Computed values

amorphous HfO2 with 6.7 OH per 100 Å² of surface, reaction Hf(NMe2)4 → HfC8H24N4(H)* (in which the surface's O-H bond parts, with what it took from the surface in brackets; Hf(NMe2)4 = tetrakis(dimethylamido)hafnium) at a full inhibitor layer of hexanethiol (bound by HexSH + OH* → C6H13S* + H2O; 4.2 per nm²), less one molecule per cell,, lateral cell area 1.19 nm², under 10 Pa of gas
functional: transition-state theory on r2SCAN+rVV10
remark: not checked against measurements; from a constrained structure, not a true saddle; one patch of a glass that a learned potential made; the reference layer relaxed to a lower form; the top may be a constrained point on the way into the layer; with estimated vibrations
Arrhenius activation energy of the reaction from the adsorbed state (250 °C): 0.44 eV
log10 of the prefactor of the reaction from the adsorbed state in s⁻¹ (250 °C): 12.1
log10 of the rate constant of the reaction from the adsorbed state in s⁻¹ (250 °C): 7.9
log10 of the reverse rate constant in s⁻¹ (250 °C): 11.1
log10 of the forward rate per site in s⁻¹, ignoring the reverse reaction (250 °C): -0.7

CH3C(C)O(ads) → CH2C(C)O(ads) + H(ads) on the Mo(321) surface
functional: harmonic transition-state theory on rev-vdW-DF2
remark: this method missed its lab check on barriers
log10 of the forward rate constant in s⁻¹ (200 °C): 7.5
log10 of the forward rate constant in s⁻¹ (300 °C): 8.4
log10 of the forward rate constant in s⁻¹ (400 °C): 9.0
log10 of the backward rate constant in s⁻¹ (300 °C, per site at unit coverages): 6.4

aqueous oxidation of the Si-Si bond of SiH3-SiH3 (a cluster model of silicon) by H2SO5, concerted oxidation pathway, 3 extra explicit waters, 1 mol L⁻¹ pre-associated etchant
functional: ωB97M-V/C-PCM//B3LYP-D4
remark: this method missed its lab check
Gibbs energy barrier at 25 °C (largest rise from the reactants or any minimum reached first): 141.0 kJ/mol
log10 of the Eyring rate per bond in s⁻¹ (25 °C, 1 mol/L of preassociated etchant): -11.9

amorphous gallium zinc oxide with an atomic Ga:Zn ratio of 1:1, O atom (bonded to 4 Zn at 1.92 to 2.04 Å), quenched sample no. 2, free of defects
functional: LAK on r2SCAN geometries
remark: such values missed their lab check; a learned potential made the glass
quadrupole coupling C_Q of ¹⁷O: 2.90 MHz

the aqueous oxidation of the Ge-H bond of GeF3-H by HO2⁻, 3 further explicit waters, etchant at 1 mol/L, multistep oxidation
functional: ωB97M-V/C-PCM//B3LYP-D4
remark: this method missed its lab check; probably too high, as this functional overestimates saddles with a long O-O bond
Gibbs energy of the fifth transition state relative to the separated reactants (H-O forms, Ge-H breaks and O-O breaks, 25 °C): 16.2 kJ/mol

β-silicon nitride, silicon-site gold, charge 0, spin 1/2, about C1 symmetry, nucleus: N with 2 Si at 1.68 to 1.70 Å and 1 Au at 1.95 Å, 3.27 Å from the atom with the most spin
functional: DFT-HSE06
remark: the ground state is unsure
isotropic ¹⁴N hyperfine coupling a: 5.27 MHz
axial ¹⁴N hyperfine coupling b (A∥ = a + 2b): 5.11 MHz
quadrupole coupling eQVzz/h of ¹⁴N: 3.09 MHz
field-gradient asymmetry η: 0.82
net spin on the atom (in its Voronoi cell): 0.068 electrons
net s spin on the atom (in its PAW sphere): 0.003 electrons

reaction RuO(dmbd)* → RuO* + dmbd* on Ru(10-15), dmbd: 2,3-dimethylbutadiene
functional: r2SCAN+rVV10//rev-vdW-DF2
remark: this method puts whole depositions too far uphill
reaction energy (each species adsorbed separately): -0.62 eV

amorphous 2:1:1 indium-gallium-zinc oxide, O atom (bonded to 2 In and 1 Ga at 1.83 to 2.15 Å), quenched sample no. 7, free of defects
functional: DFT-r2SCAN
remark: such values missed their lab check; a learned potential made the glass
quadrupole coupling C_Q of ¹⁷O: 4.59 MHz
field-gradient asymmetry η: 0.80